First-principles data

crystal & space group & system & functional & remark & result \\
\hline
TiSi & Pnma & cleavage on the (001) plane, FeB-type structure, axes b < c < a & r2SCAN meta-GGA & this method missed its lab check; leaves out plastic flow and lattice trapping & minimum Griffith mode-I fracture toughness over crack-front directions 1.05 MPa m^0.5; mode I critical stress intensity factor from the Griffith criterion, maximized over crack-front directions 1.07 MPa m^0.5 \\
Al(hfac) adsorbed on Al/Cu-terminated η2-CuAl(001) (axes b < c < a) & - & hfac: hexafluoroacetylacetonate & rev-vdW-DF2 & this method missed its lab check & ΔEf (vs. Al(s), H2O(g), CH4(g), HF(g), H2(g)) 6.45 eV \\
hydroxylated monoclinic HfO2(-111), with 2.3 terminal OH and 2.3 bridging OH per nm² & - & Cl atom (bonded to Si) of intact adsorbed SiCl2, coverage 0.76 per nm² & PBEsol ΔSCF on r2SCAN+rVV10 geometries & not checked against measurements; at best metastable, as a reacted form is lower & Cl 2p3/2 core-level shift (CLS) from the line of Cl bound to Si in gas-phase SiCl2 -2.39 eV \\
zinc-blende aluminum arsenide & F-43m & In_i center, in the lowest form on its migration path & HSE06 hybrid DFT & a rival form or path lies close; not checked against measurements & relaxation volume at charge +1, Fermi level at the top of the valence band 24.7 Å³; relaxation volume (charge state +1, electron reservoir at the CBM) 21.3 Å³ \\
transition state in the aqueous oxidation of the Ge-Ge bond of GeH3-GeH3 (a cluster model of germanium) by H2O2 with HCl & - & 3 further explicit waters, etchant at 1 mol/L, its parts already together, one-step oxidation; at this point: 2 Ge-O bonds form, Ge-Ge breaks, O-O breaks and H transfer & B3LYP-D4/C-PCM & - & distance between the central Ge and the leaving Ge 2.591 Å; imaginary frequency magnitude 583 cm-1; interatomic distance r(Ge-O) for the developing bond 2.449 Å; forming bond–leaving group bond angle 58 degrees \\
4H-silicon carbide & - & B_Si-Be_Si associate, in its lowest form at each charge & HSE06 hybrid DFT & the pair may not be bound; not checked against measurements & lowest principal elastic dipole moment at charge -2 and EF = Ev (positive sign: defect expands the lattice) -12.3 eV; intermediate principal double-force moment of the defect (elastic dipole, positive = expansive), charge -2, Fermi level at the top of the valence band -10.5 eV; largest eigenvalue of the defect force-dipole tensor at charge -2, with the Fermi level at the valence band edge (positive when the defect expands the lattice) -3.2 eV \\
α-gallium(III) nitride & - & B_Ga-Mn_Ga associate, charge +2, spin 1, about Cs symmetry, nucleus: B with 3 N at 1.53 Å, part of the defect, 3.64 Å from the atom with the most spin & HSE06 hybrid DFT & in a test radical the isotropic part was over 25% off the all-electron value & isotropic hyperfine parameter a for ¹¹B -0.12 MHz; axial part b of the boron-11 hyperfine tensor (where A∥ = a + 2b) 0.54 MHz \\
the third intermediate in the aqueous cleavage of the Si-N bond of SiF3-NHSi(OH)3 (a cluster model of silicon nitride) by water & - & 3 further explicit waters, in pure water, associative path; at this point: adduct & ωB97M-V/SMD//B3LYP-D4 & - & Si-N Wiberg bond order (bond to the leaving group) 0.42; q_IAO(central Si) 2.02 e; IAO charge on the leaving N -0.98 e; Si-O WBO (newly formed bond) 0.74 \\
2H-aluminum nitride & - & Sr_Al center, charge +2, spin 3/2, about Cs symmetry, nucleus: N with 4 Al at 1.87 to 1.89 Å, 2.78 Å from the atom with the most spin & HSE06 hybrid DFT & the ground state is unsure & nitrogen-14 hyperfine interaction tensor eigenvalue closest to zero 0.00 MHz; ¹⁴N A-tensor eigenvalue of intermediate magnitude -0.01 MHz; ¹⁴N HFC tensor principal value of greatest magnitude 4.08 MHz; core contribution to A_iso(¹⁴N) -1.30 MHz \\
amorphous In-Ga-Zn-O (In:Ga:Zn = 2:3:1) & - & random O atom, defect-free & LAK with a full core hole on r2SCAN geometries & such values missed their lab check; a learned potential made the glass & centroid of the O K-edge X-ray absorption spectrum between 528 and 548 eV, broadened by 1 eV, aligned to the experimental peak of ZnO and averaged over the 4 sites where O is coordinated by 1 In, 2 Ga and 1 Zn 538.47 eV; centroid of the O K-edge X-ray absorption spectrum between 528 and 548 eV, broadened by 1 eV, aligned to the experimental peak of ZnO and averaged over the 3 sites where O is coordinated by 1 In, 1 Ga and 1 Zn 538.39 eV \\
cubic diamond (carbon) & - & Mg_C-V_C associate, charge +1, spin 3/2, about C2h symmetry, nucleus: C with 4 C at 1.53 to 1.54 Å, 2.41 Å from the atom with the most spin, mean of 4 alike & r2SCAN on HSE06 geometries & a state with opposed spins is lower; the ground state is unsure; in a test radical the isotropic part was over 25% off the all-electron value & carbon-13 contact hyperfine coupling 9.52 MHz; b(¹³C) (where A∥ = a + 2b) 1.88 MHz \\
hydroxylated anatase TiO2(001) with 4.7 terminal OH/nm² & - & reaction O-H* + O-Ti(C5H5)(NMe2)2* → (O)2Ti(C5H5)(NMe2)* + HNMe2 (later ligand exchange; following O-H* + TiCp(NMe2)3 → O-Ti(C5H5)(NMe2)2* + HNMe2; the grafted Ti is bonded to one O of the surface), 1.28 nm² cell & ωB97M-V//r2SCAN+rVV10 & not checked against measurements & E_rxn to fully separated products 0.02 eV; ΔE_rxn (adsorbed products, before desorption) 0.02 eV; energy required to desorb the gaseous product 0.00 eV \\
CO adsorbed on Si-terminated MnP-type RhSi(011) (axes b < a < c) precovered with 15.2 Si per nm² & - & 1.58 nm² cell & r2SCAN+rVV10//rev-vdW-DF2 & the same calculation in rev-vdW-DF2 missed its lab check on clean surfaces; the surface itself rearranges & adsorption energy (negative values indicate binding) -0.76 eV; weakening of adsorption relative to the clean surface (positive if weaker) 0.55 eV \\
bare tetragonal SrTiO3(001), SrO-ended & - & ordered monolayer of the thiol C4H10S (R-SH → RS* + H*, R = butyl, H* on a surface anion), 3.3 molecules per nm², 1 per cell & rev-vdW-DF2 & this kind of calculation missed its lab check & d_SAM (top uncoated-surface atom to top adsorbate atom, excl. H) 4.8 Å \\
α-cristobalite SiO2(101) with 4.9 Q³ silanols/nm² & - & Sb atom (in a molecule with no bond to the surface; bonded to 3 O) of intact adsorbed Sb(OEt)3, coverage 0.61 per nm² & PBEsol ΔSCF on r2SCAN+rVV10 geometries & not checked against measurements; less sure, as electrons probably drifted into a level that the hole pulls down & core-level Sb 3d5/2 binding-energy shift (relative to Sb bonded to 3 O in gaseous Sb(OEt)3) 0.03 eV \\
tantalum mononitride & P-6m2 & Hf_Ta center & r2SCAN meta-GGA & not checked against measurements & defect formation energy of dissolved Hf, chemical potentials fixed by bulk Hf and bulk Ta -0.35 eV \\
β-Si3N4(0001) surface with 6.0 NH2/nm² and 6.0 NH/nm² & - & reaction N-H* + N-Al(NH2)2* → (N)2Al(NH2)* + NH3 (condensation; following N-H* + AlMe3 → N-AlMe2* + CH4 and then N-AlMe2* + NH3 → N-AlMe(NH2)* + CH4 and then N-AlMe(NH2)* + NH3 → N-Al(NH2)2* + CH4; the grafted Al is bonded to one N and two NH2 of the surface), 1.50 nm² cell & rev-vdW-DF2//r2SCAN+rVV10 & not checked against measurements; the path ends above the lowest product, and the step's own rise may be far lower & overall kinetic barrier (largest E_later − E_earlier over all pairs of states, counting desorption) 1.13 eV \\
bare Ir(111) & - & ordered monolayer of the phosphonic acid C6H7O3P (R-PO(OH)2 → RPO3H* + ½ H2, R = phenyl), 4.49 molecules per nm², 2 per cell & r2SCAN+rVV10 on rev-vdW-DF2 geometries & not checked against measurements; a thicker slab probably binds a little more strongly & monolayer formation energy per molecule from the uncoated substrate and the vapor (negative values favorable) -1.87 eV \\
slab of Si(110) whose top-layer atoms are each capped with one F & - & etch step (*Si)(*SiF)SiF2 + HCl(g) → (*Si)SiClF2 + *SiHF (HCl breaking the Si-Si chain bond; once the site has reacted with 1 F2), 1.25 nm² cell & transition-state theory on HSE06-D3(BJ)//r2SCAN+rVV10 with a ωB97M-V cluster correction & r2SCAN+rVV10 missed its lab check on barriers & log10(r/s⁻¹) for barrier crossing per vacant site from the gas at 1 Torr and 25 °C -25.7; log10(r/s⁻¹) for barrier crossing per vacant site from the gas at 1 Torr and 250 °C -13.6; log10(r/s⁻¹) for barrier crossing per vacant site from the gas at 1 Torr and 600 °C -7.0; log10(k/s⁻¹) for barrier crossing from the adsorbed state at 25 °C -20.1; log10(k/s⁻¹) for barrier crossing from the adsorbed state at 250 °C -6.6 \\
non-crystalline In-Ga oxide of metal composition In:Ga = 2:1 & - & In atom (bonded to 5 O at 2.04 to 2.23 Å), defect-free, quenched sample 8 & r2SCAN meta-GGA & such values missed their lab check, which had only other elements; a learned potential made the glass & quadrupole coupling constant C_Q of ¹¹⁵In 301 MHz; EFG asymmetry parameter η 0.83 \\
MoO2Cl2* → MoO2Cl* + Cl* on O-precovered, Si-terminated Mo3Si(110) (11.8 O/nm²) & - & 1.35 nm² cell & r2SCAN+rVV10//rev-vdW-DF2 & the same calculation in rev-vdW-DF2 missed its lab check on clean surfaces' barriers; the surface itself rearranges; the layer rearranges into a higher form than its reference, and a lower one may exist; it may split as it lands; the layer has a lower arrangement that the search missed & activation energy from the adsorbed reactant 0.39 eV \\
amorphous In-Ga-Zn-O (In:Ga:Zn = 1:4:1) & - & O atom (bonded to 2 Ga and 1 Zn; 3.71 Å from the defect) at interstitial H (charge +1; as a hydroxyl; nearest metals Ga at 2.4 Å, Ga at 2.4 Å, Ga at 2.8 Å, Zn at 3.0 Å and Ga at 3.1 Å) & r2SCAN meta-GGA & not checked against measurements; a learned potential made the glass; without the cell's charged background, about 0.2 eV higher per unit of positive charge; with the core hole its sign may differ & O 1s binding energy shift in the initial-state approximation, relative to the O mean in the pristine film 0.38 eV; initial-state contribution to the O 1s binding energy shift, referenced to the same atom with no defect present 0.03 eV \\
hydroxylated monoclinic ZrO2(001) with 7.5 μ-OH per nm², after adsorbing 0.9 HCl/nm² & - & 1.07 nm² cell & r2SCAN+rVV10 & - & mean net atomic charge (Bader) of added H with 1 O neighbors 0.60 e; mean bonded H-O interatomic distance, added H attached to 1 O 0.967 Å \\
amorphous In2O3 & - & In atom (bonded to 4 O at 2.08 to 2.13 Å), defect-free, quenched sample 7 & HSE06 on r2SCAN geometries & such values missed their lab check, which had only other elements; a learned potential made the glass & quadrupole coupling constant C_Q of ¹¹⁵In 318 MHz \\
Ti2AlN & P63/mmc & Nb migration by the vacancy mechanism, on Al's site, paired with a vacancy of Al & PBEsol on r2SCAN geometries & the same calculation in r2SCAN missed its lab check; diffusion in real samples may be far faster & diffusion activation energy at the equilibrium vacancy concentration, bulk Al reference 4.05 eV \\
SiO2 on InGaZnO4 (both amorphous) & - & In atom (bonded to 6 O at 2.07 to 2.40 Å; 3.5 Å from the defect's centre; 2.0 Å into the amorphous InGaZnO4 from the interface) at a Ga vacancy with added H (charge +1; spin moment 1 μB; 2.8 Å into the amorphous InGaZnO4 from the interface) in a stack & HSE06 hybrid DFT & one small model of the interface; includes a wider rearrangement of the stack & IAO atomic charge of indium in the electronic ground state 1.21 e \\
a shorted capacitor of polar (Pca21) Hf0.5Zr0.5O2 (001) between Mo(110) electrodes & - & 8 cation planes thick, ordered alloy, bcc Mo strained to fit the film, abrupt single-domain model, polarization counted from cubic fluorite, with V in place of all the outermost cations and 1/2 O added for each outermost cation at its top interface & r2SCAN+rVV10 & not checked against measurements; sensitive to spin & up-minus-down polarization difference in n-type SBH, averaged over both electrodes 0.17 eV \\
wurtzite zinc(II) oxide & P63mc & Li_Zn-Na_Zn associate, in its lowest form at each charge & DD-r2SCAN & the pair may not be bound; its two charges lie on unlike sites or axes; not checked against measurements & (-1/-2) charge transition level above the VBM 1.59 eV; pressure coefficient of ε(-1/-2) − EV -9 meV/GPa; pressure dependence of the (-1/-2) level depth below EC, d(EC − ET)/dP 25 meV/GPa \\
hydroxylated α-Al2O3(1-102) with 4.1 terminal and 4.1 bridging OH per nm² & - & ordered monolayer of the aminosilane C8H21NSi (O-H* + R-SiMe2(NMe2) → O-SiMe2R* + HNMe2, R = butyl) & r2SCAN+rVV10 on rev-vdW-DF2 geometries & this kind of calculation missed its lab check & most favorable packing density by energy per molecule (2.05 or 2.74) 2.05 molecules/nm² \\
the aqueous cleavage of the Si-H bond of Si(SiH3)F2-H (a cluster model of silicon) by NH2O⁻ & - & 3 further explicit waters, etchant at 1 mol/L, associative path & PBE0-D3(BJ)/SMD//B3LYP-D4 & this method missed its lab check & reactant-complex free energy at 25 °C, referenced to the free reactants 26.2 kJ mol⁻¹; relative Gibbs energy of intermediate 1 (adduct, 25 °C, separated reactants = 0) -54.8 kJ mol⁻¹; Gibbs free energy of TS2 (Si–O bond formation with H transfer) relative to the separated reactants at 25 °C -11.1 kJ mol⁻¹; second-intermediate free energy referenced to the free reactants (adduct, 25 °C) -30.3 kJ mol⁻¹; ΔG(TS3) vs. separated reactants, Si–H bond breaking with H transfer, T = 25 °C -10.1 kJ mol⁻¹; relative free energy of the product complex (PC) at 25 °C, with the sum of the isolated reactants set to zero -128.5 kJ mol⁻¹ \\
Ru substitution for Si at the (101) TB of C54 TiSi2 & - & one solute atom per 0.80 nm², with a the shortest axis and c the longest & RPBE & not checked against measurements & change in Griffith work of interfacial separation per solute atom (Rice-Wang, negative if embrittling), solute kept at the site where cleavage finds it -0.58 eV \\
diamond-cubic germanium & Fd-3m & In_Ge-In_Ge associate, net spin 0 μB at charge 0 and 1 μB at charge -1 & DD-r2SCAN & the pair isn't bound at some charges & offset ΔQ of the potential energy curve minima for charge states 0 and -1 2.02 amu^½ Å; ΔR_max between charge states 0 and -1 0.09 Å \\